{"compound": "an O vacancy with added NH near the interface of amorphous SiO2 on amorphous InGaZnO4", "system": "0.3 Å into the amorphous SiO2 from interface 1", "method": "r2SCAN", "remark": "one site in one model; a metastable level in HSE06; the passivant doesn't stay bonded at the defect; includes a wider rearrangement of the stack; the same calculation in HSE06 missed its lab check", "(+2/+1) charge transition level above the a-InGaZnO4 VBM [eV]": 0.78}
{"compound": "Cu_Ga defect near the interface between amorphous Al2O3 and the amorphous InGaZnO4 beneath it", "system": "within a-InGaZnO4, 0.5 Å beyond interface 2, first shell of 5 O", "method": "HISS", "remark": "one site in one model", "(0/-1) charge transition level above the a-InGaZnO4 VBM [eV]": 1.56}